Calculated properties

Q: What does transition-state theory on optB88-vdW//r2SCAN+rVV10 give for the reaction BuCCH → C6H9* + H* (by C-H scission, opening one of the surface's Si-O bonds; BuCCH = 1-hexyne) on methylated amorphous SiO2 as a model for SiOCH, with 2.8 Si–CH3 nm⁻² and 1.4 OH nm⁻² (1.45 nm² cell, gas at 10 Pa) (remark: r2SCAN+rVV10 missed its lab check on sticking probabilities; one patch of a glass that a learned potential made; the product can fall back, so it assumes a further step that takes 1 s; the slab may have a lower form; with estimated vibrations)?
A: The base-10 logarithm of the per-site net rate in s⁻¹ at 150 °C, assuming no competing reactions is -18.9, the base-10 logarithm of the per-site net rate in s⁻¹ at 250 °C, assuming no competing reactions is -15.5, the base-10 logarithm of the per-site net rate in s⁻¹ at 350 °C, assuming no competing reactions is -13.1 and the base-10 logarithm of the per-site net rate in s⁻¹ at 450 °C, assuming no competing reactions is -12.1.

Q: What does transition-state theory on optB88-vdW//r2SCAN+rVV10 give for the reaction N-H* + RuO4 → N-RuO3(OH)* on β-Si3N4(0001) slab carrying 6.0 OH and 6.0 NH surface groups per nm² (1.50 nm² cell, gas at 10 Pa) (remark: r2SCAN+rVV10 missed its lab check on sticking probabilities; a lower path may exist; the product can fall back, so it assumes a further step that takes 1 s; the slab has a lower form; with estimated vibrations)?
A: The base-10 logarithm of the per-site net rate in s⁻¹ at 150 °C, assuming no competing reactions is -28.0, the base-10 logarithm of the per-site net rate in s⁻¹ at 250 °C, assuming no competing reactions is -25.0, the base-10 logarithm of the per-site net rate in s⁻¹ at 350 °C, assuming no competing reactions is -23.0 and the base-10 logarithm of the per-site net rate in s⁻¹ at 450 °C, assuming no competing reactions is -21.5.